First-principles data

compound	case	method	remark	energy relative to AbA BaB stacking at -2 V/nm [meV per unit cell]	energy relative to AbA BaB stacking at -1 V/nm [meV per unit cell]	energy relative to AbA BaB stacking at -0.4 V/nm [meV per unit cell]	energy relative to AbA BaB stacking at 0 V/nm [meV per unit cell]	energy relative to AbA BaB stacking at 0.4 V/nm [meV per unit cell]	energy relative to AbA BaB stacking at 1 V/nm [meV per unit cell]
an antiparallel bilayer of MoSe2 on WSe2 midway between AbA BaB and AbA CbC stacking	sites lettered from the bottom, anions in capitals, strained to a common lattice, in an applied vertical field D/ε0, positive upward, atoms held fixed	LDA	not checked against measurements	32.88	32.88	32.87	32.86	32.84	32.81